DFT results

rVV10 run on VZrS₂Se₂ in P6̄m2 finished: magnetic moment per atom = 0.2 Bohr magnetons per atom